Computed values

HSE06 on r2SCAN geometries predicts that a Zn atom (bonded to 4 O; 3.90 Å from the defect) at interstitial H (charge +1; as a hydroxyl; nearest metals Ga at 2.5 Å, Zn at 2.5 Å, Ga at 2.7 Å, Ga at 3.4 Å and In at 3.4 Å) in amorphous InGaZnO4 (cooled at 270 K/ps) (remark: such values missed their lab check; a learned potential made the glass) has a ⁶⁷Zn quadrupole coupling C_Q (eQV_zz/h) of -33.3 MHz.
r2SCAN with semicore states gives a Zn atom (bonded to 5 O at 1.93 to 2.38 Å) in amorphous In-Ga-Zn oxide (In:Ga:Zn = 1:3:2) (defect-free, quenched sample 3) (remark: such values missed their lab check; a learned potential made the glass) a ⁶⁷Zn quadrupole coupling C_Q (eQV_zz/h) of 17.4 MHz.